Simulation summary

When the (110) surface plane of Heusler MnRu2Sn (film thickness 8.7 Å) is calculated with r2SCAN+rVV10 (remark: not the ground state), the D(E) averaged from about 0.2 eV below to about 0.2 eV above E_F is 0.837 states/eV per atom, the electron spin polarization in an energy window around E_F is 51.42 % and the maximum atom-resolved spin moment is 3.978 μB.
We ran r2SCAN+rVV10 on the (100) surface plane of Mg4AgCu in I422 (film thickness 16.2 Å) and found that its D(E) averaged from about 0.2 eV below to about 0.2 eV above E_F is 0.375 states/eV per atom.
When the (110) surface plane of Ag2CuIn4 in C2/m (film thickness 4.1 Å) is calculated with DFT (PBEsol) (remark: doubtful), the D(E) averaged from about 0.2 eV below to about 0.2 eV above E_F is 0.475 states/eV per atom.
When the (100) surface plane of Au2In2Bi in Cmc21 (film thickness 8.6 Å) is calculated with HSE06 hybrid DFT, the D(E) averaged from about 0.2 eV below to about 0.2 eV above E_F is 0.285 states/eV per atom.
When the (001) surface of CrNiP in Pnma (10.0 Å film) is calculated with DFT (PBEsol) (remark: not the ground state; doubtful), the D(E) averaged from about 0.2 eV below to about 0.2 eV above E_F is 0.838 states/eV per atom, the electron spin polarization in an energy window around E_F is 15.02 % and the maximum atom-resolved spin moment is 2.669 μB.
We ran MGGAC on MgSc2Ni in P4/mmm and found that its D(E) averaged from about 0.2 eV below to about 0.2 eV above E_F is 0.662 states/eV per atom and its mean carrier speed at the Fermi energy is 3.930 10⁵ m/s.
We ran vdW-DF2 on Ti4GeC2Bi in P-6m2 and found that its D(E) averaged from about 0.2 eV below to about 0.2 eV above E_F is 0.631 states/eV per atom.
When the (101) surface plane of Pt4AuCu in P4/mmm (film thickness 10.7 Å) is calculated with r2SCAN meta-GGA, the D(E) averaged from about 0.2 eV below to about 0.2 eV above E_F is 1.061 states/eV per atom.
When the (100) surface of Ba8Ca in I4/mmm (19.1 Å film) is calculated with vdW-DF-cx, the D(E) averaged from about 0.2 eV below to about 0.2 eV above E_F is 1.270 states/eV per atom.
When the (10-10) surface plane of Mn3Ni in P63/mmc (film thickness 8.5 Å) is calculated with r2SCAN meta-GGA, the D(E) averaged from about 0.2 eV below to about 0.2 eV above E_F is 0.876 states/eV per atom.
When a two-dimensional crystal of ordered AgBr0.5Cl1.5 in Pm (2-layer) is calculated with v2-sregTM, the D(E) averaged from about 0.2 eV below to about 0.2 eV above E_F is 0.769 states/eV per atom.
When the (101) surface plane of MoSi2-type Au2Al in I4/mmm (film thickness 15.6 Å) is calculated with DFT-LDA, the D(E) averaged from about 0.2 eV below to about 0.2 eV above E_F is 0.238 states/eV per atom.
When a two-dimensional crystal of NaOsOCl4 in C2/m (layer number N = 1) is calculated with optB88-vdW, the D(E) averaged from about 0.2 eV below to about 0.2 eV above E_F is 0.820 states/eV per atom.
We ran r2SCAN+SOC on the (10-10) surface plane of Zr3PtCu2Al3 in P-62m (film thickness 22.7 Å) and found that its D(E) averaged from about 0.2 eV below to about 0.2 eV above E_F is 0.528 states/eV per atom.
We ran HSE06 hybrid DFT on the (11-20) surface plane of Mg2CuAl in P63/mmc (film thickness 10.9 Å) and found that its D(E) averaged from about 0.2 eV below to about 0.2 eV above E_F is 0.287 states/eV per atom.
When the (110) surface plane of SrMoF6 in I4/m (film thickness 8.7 Å) is calculated with DFT (PBEsol) (remark: doubtful: the average over energy may be far from the value at the Fermi level itself, and can even change the other way), the D(E) averaged from about 0.2 eV below to about 0.2 eV above E_F is 0.769 states/eV per atom.
When a slab model of the (110) surface of Sc3Pd2Zn (t ≈ 9 Å, outermost Pd atoms replaced with Au) is calculated with r2SCAN meta-GGA, the D(E) averaged from about 0.2 eV below to about 0.2 eV above E_F is 0.813 states/eV per atom.
We ran r2SCAN meta-GGA on the (100) surface plane of Ca2Cu3O5 in Cmmm (film thickness 7.7 Å) and found that its D(E) averaged from about 0.2 eV below to about 0.2 eV above E_F is 0.576 states/eV per atom.
When a slab model of the (10-10) surface of YRhZn (≈12-Å-thick layer with the outermost Rh substituted by Pd, indices in the ordered crystal's lattice basis) is calculated with optB88-vdW (remark: doubtful), the D(E) averaged from about 0.2 eV below to about 0.2 eV above E_F is 0.498 states/eV per atom.
When a two-dimensional crystal of HfTaSSe3 in Pm (layer number N = 1) is calculated with HSE06+D3(BJ), the D(E) averaged from about 0.2 eV below to about 0.2 eV above E_F is 0.236 states/eV per atom.
When the (100) surface plane of Y5Bi4Se in I4/m (film thickness 9.7 Å) is calculated with r2SCAN meta-GGA (remark: doubtful), the D(E) averaged from about 0.2 eV below to about 0.2 eV above E_F is 0.400 states/eV per atom.
When the (100) surface plane of Sc4CP2 in Pbam (film thickness 12.9 Å) is calculated with HSE06 hybrid DFT, the D(E) averaged from about 0.2 eV below to about 0.2 eV above E_F is 0.533 states/eV per atom.
We ran DFT (PBEsol) on the (010) surface of CoGa2 in Cmcm (12.6 Å film) and found that its D(E) averaged from about 0.2 eV below to about 0.2 eV above E_F is 0.448 states/eV per atom.
When Ir3ZnGa2 in P4/mmm is calculated with r2SCAN meta-GGA, the D(E) averaged from about 0.2 eV below to about 0.2 eV above E_F is 0.172 states/eV per atom.
We ran DFT (PBEsol) on the (11-20) surface plane of Co4ZnGa3 in R-3m (film thickness 6.0 Å) and found that its D(E) averaged from about 0.2 eV below to about 0.2 eV above E_F is 1.118 states/eV per atom and its maximum atom-resolved spin moment is 0.426 μB.
We ran HISS on the (110) surface plane of ordered CoGa0.75Al0.25 in P4/mmm (film thickness 10.0 Å) and found that its D(E) averaged from about 0.2 eV below to about 0.2 eV above E_F is 0.302 states/eV per atom.
When V3C in Cmcm is calculated with r2SCAN meta-GGA, the D(E) averaged from about 0.2 eV below to about 0.2 eV above E_F is 0.483 states/eV per atom.
We ran HSE12 on the (100) surface plane of LaYBC2 in I4mm (film thickness 11.2 Å) and found that its D(E) averaged from about 0.2 eV below to about 0.2 eV above E_F is 0.283 states/eV per atom.
We ran SOGGA on the (100) surface of BaZn2Bi2 in I4/mmm (10.0 Å film) and found that its D(E) averaged from about 0.2 eV below to about 0.2 eV above E_F is 0.230 states/eV per atom.
We ran r2SCAN meta-GGA on the (001) surface plane of PdNi2P in Cmcm (film thickness 9.7 Å) and found that its D(E) averaged from about 0.2 eV below to about 0.2 eV above E_F is 0.548 states/eV per atom.
We ran r2SCAN meta-GGA on the (110) surface plane of TiNbMo2 in Fm-3m (film thickness 8.9 Å) and found that its D(E) averaged from about 0.2 eV below to about 0.2 eV above E_F is 1.015 states/eV per atom.
When the (110) surface of La5As4Bi in I4/mmm (9.3 Å film) is calculated with rev-vdW-DF2, the D(E) averaged from about 0.2 eV below to about 0.2 eV above E_F is 0.084 states/eV per atom.